Simulation summary

With r2SCAN, we obtain for Li2Si4O9 (space group R3) a density of 2.14 g/cm³, an energy above competing phases of 44 meV/atom and a cohesive energy of 6.02 eV/atom.
With r2SCAN+D4, we obtain for NbVO₅ (space group Pmn2₁, orthorhombic) a density of 4.08 g/cm³ and an energy above competing phases of 63 meV/atom.
With r2SCAN, we obtain for Li₂RhH₂ (space group I4/mmm, tetragonal) a density of 4.41 g/cm³, an energy above competing phases of 32 meV/atom, a cohesive energy of 3.04 eV/atom and a states at Fermi level of 0.22 per eV per atom.
With PBEsol, we obtain for YFe₂Al₁₀ (space group Cmcm, orthorhombic) a density of 3.94 g/cm³ and a states at Fermi level of 0.32 per eV per atom.
Calculations on Cs₂NaGaF₆ (space group Fm3̄m, cubic) with r2SCAN yield a density of 4.81 g/cm³, an energy above competing phases of 7 meV/atom and a cohesive energy of 4.12 eV/atom.
With r2SCAN+rVV10, we obtain for MoSb₂O₆ (space group Pc, monoclinic) a density of 5.77 g/cm³, an energy above competing phases of -4 meV/atom and a cohesive energy of 4.96 eV/atom.
With r2SCAN+rVV10, we obtain for NiCr₂S₄ (space group C2/m, monoclinic) a density of 4.30 g/cm³.
With r2SCAN, we obtain for GdAsP4 (space group P21/m) a density of 4.60 g/cm³, an energy above competing phases of 12 meV/atom and a cohesive energy of 4.02 eV/atom.
With r2SCAN, we obtain for ordered PdGa₀.₅Al₀.₅ (space group Fm3̄m, cubic) a density of 8.98 g/cm³, an energy above competing phases of 71 meV/atom, a cohesive energy of 4.38 eV/atom and a states at Fermi level of 0.31 per eV per atom.
Calculations on LiPtH3 (space group Pm-3m) with r2SCAN yield a density of 7.87 g/cm³, an energy above competing phases of 17 meV/atom, a cohesive energy of 3.22 eV/atom and a states at Fermi level of 0.10 per eV per atom.
Calculations on NaInBr2 (space group Cmcm) with r2SCAN+rVV10 yield a density of 4.27 g/cm³, an energy above competing phases of 27 meV/atom and a cohesive energy of 2.93 eV/atom.
With optB86b-vdW, we obtain for AsSBr (space group Ama2, orthorhombic) a density of 3.46 g/cm³.
Calculations on NaH (space group F-43m) with r2SCAN yield a density of 1.14 g/cm³, an energy above competing phases of 69 meV/atom and a cohesive energy of 1.93 eV/atom. As measured, NaH (Fm-3m) has a density of 1.36 g/cm³ (298 K) and a cohesive energy of 91.7 kcal/mol (atomization energy per formula unit).
Calculations on Ti2MoPdCd (space group I4mm) with r2SCAN yield a density of 8.26 g/cm³, an energy above competing phases of 2 meV/atom, a cohesive energy of 4.38 eV/atom and a states at Fermi level of 0.57 per eV per atom.
With r2SCAN, we obtain for fluorite calcium fluoride a density of 3.22 g/cm³, an energy above competing phases of -1389 meV/atom and a cohesive energy of 5.53 eV/atom. In experiments on it, the density is 3.2 g/cm³ (fluorite) and the cohesive energy is 5.386 eV per atom.
With r2SCAN, we obtain for HfZrCu (space group Fmmm, orthorhombic) a density of 9.85 g/cm³, a cohesive energy of 5.42 eV/atom and a states at Fermi level of 0.941 per eV per atom.